- rutile GeO2 (P42/mnm), Ge vacancy, total spin moment of 2 μB in the 0 charge state and 1 μB in the -1 charge state: HISS + one-dimensional multiphonon theory with HSE06 coupling (remark: the same atoms are lower as another defect; such values missed their lab check badly, and real capture can be far faster) direct multiphonon electron capture cross-section at 300 K, charge state 0 2.7e-20 cm²
- a shorted capacitor of wurtzite AlN (0001) between Ti-ended TiN(111) electrodes, 8 cation planes thick, rock-salt TiN strained to fit the film, abrupt single-domain model, with 2/3 N added for each outermost cation at its top interface, at the top electrode: RPBE on r2SCAN+rVV10 geometries (remark: the same calculation in r2SCAN+rVV10 missed its lab check; an electrode reconstructed; includes any change in the interface's bonding) change in electron barrier height on polarisation reversal (pointing away from the electrode minus towards it) 0.12 eV
- extra Sc atom in amorphous sp²-bonded BN, averaged over the lowest-energy site in each cell: DD-PBE0 on r2SCAN geometries (remark: not checked against measurements; the glass is a bond-switching model; charge or spin leaves the guest in some cells; the guest binds to a flaw of the glass in some cells; this method may prefer other sites) transition level ε(3+/2+) measured from the VBM 0.51 eV
- monoclinic HfO2 (P21/c), F on O's site next to Y on Hf's site, in its lowest form at each charge: HSE (remark: not checked against measurements) ΔV_rel (q = +1, E_F = E_V) 6.4 Å3, relaxation volume for q = +1, E_F at the CBM 6.5 Å3
- amorphous In-Ga-Zn oxide (In:Ga:Zn = 3:1:1), In atom (bonded to 6 O; 3.64 Å from the defect) at an O vacancy (charge +2; the missing O was bonded to 3 In and 1 Zn; nearest metals In at 2.5 Å, In at 2.6 Å, Zn at 2.7 Å, In at 2.9 Å and In at 3.4 Å): r²SCAN (remark: such values missed their lab check, which had only other elements; a learned potential made the glass) quadrupole coupling constant C_Q of ¹¹⁵In -266 MHz, asymmetry η_Q of the quadrupole coupling tensor 0.10
- 4H-SiC, pair made of a C self-interstitial and Al on the Si site, charge-state-specific ground-state geometry: r²SCAN (remark: not checked against measurements) transition level ε(0/-) measured from the VBM 1.62 eV, pressure derivative of the (0/-1) level position above the valence-band maximum 2 meV/GPa, d[E_C − ε(0/-1)]/dP 0 meV/GPa
- W(110)-(2×1)-O, 0.5 ML O in threefold hollow sites, recoil ejection of WO from the surface, kick along the outward normal to the group WO as a whole with ligands that it shared with its neighbours, which has 10 W-W and 2 O-W bonds to the surface and whose W lies 1.20 Å below the highest atom, 1.13 nm² cell at 0 K: r²SCAN mean length of the W-W bonds anchoring it to the surface, before the kick 2.89 Å, ⟨d(O-W)⟩ to the surface before the kick 2.05 Å, d_W–O (intragroup, before kick) 2.05 Å, net Bader (AIM) charge on the group in the pre-recoil state -0.69 e, q_Bader of the kicked W (before the kick) 0.35 e, average QTAIM charge of the W atoms directly bonded to it before the impulse 0.32 e
- amorphous Ga-Zn mixed oxide with a molar Ga-to-Zn ratio of 1:1, Zn atom (bonded to 4 O at 1.90 to 2.04 Å) (the lower in coupling of 2 such), pristine structure from quench run 8: r²SCAN (remark: such values missed their lab check; a learned potential made the glass) nuclear quadrupole coupling constant C_Q of ⁶⁷Zn -22.0 MHz, asymmetry η_Q of the quadrupole coupling tensor 0.85
- α-Al2O3 (R-3c), pair made of Zn on the Al site and N on the O site, charge 0, spin 1, about C1 symmetry, nucleus: Zn with 5 O at 1.91 to 2.22 Å and 1 N at 2.28 Å, part of the defect, 2.28 Å from the atom with the most spin: HSE (remark: the isotropic part lacks core polarization) a_iso(⁶⁷Zn) -11.3 MHz, ⁶⁷Zn anisotropic hyperfine constant b (A∥ = a + 2b) 2.88 MHz
- SiO2 α-quartz (0001) with 9.7 geminal Si–OH per nm², following replacement of 9.7 OH per nm² with F, one impact of a neutral 25 eV Ar atom, normal incidence, b(F) = 1.19 Å and b(Si) = 1.39 Å, with F 1.3 Å above the top and Si at it, T_s = 0 K, depth counted from the highest atom of the host, positive below: r2SCAN molecular dynamics (remark: one trajectory, not a mean) ΔE_pot(t = 282.9 fs) 8.32 eV
- Ge-I, pair made of Sb on a lattice site and P on a lattice site, total spin moment of 0 μB in the +2 charge state and 1 μB in the +1 charge state: HSE (remark: one charge is never the lowest (negative U); the pair isn't bound at some charges; such values missed their lab check) relaxation energy in charge state +2, from the equilibrium geometry of charge state +1 0.26 eV, Huang–Rhys factor on the q = +2 potential energy surface, starting from the q = +1 structure 13, 1D effective phonon energy ħΩ, charge +2, +2/+1 CCD 20 meV, 1D effective phonon energy ħΩ, charge +1, +2/+1 CCD 14 meV, PL band width W(0 K) for hole capture by the +1 state 0.17 eV
- amorphous InGaZnO4 (cooled at 3 K/ps), O atom (bonded to 1 In, 1 Ga and 1 Zn; 3.75 Å from the defect) at interstitial H (charge +1; as a hydroxyl; nearest metals Zn at 2.3 Å, Zn at 2.4 Å, Zn at 2.5 Å, Ga at 2.6 Å and In at 2.9 Å): r²SCAN (remark: such values missed their lab check; a learned potential made the glass; includes a lasting rearrangement of the glass) ¹⁷O quadrupolar coupling constant C_Q 5.24 MHz, asymmetry η_Q of the quadrupole coupling tensor 0.09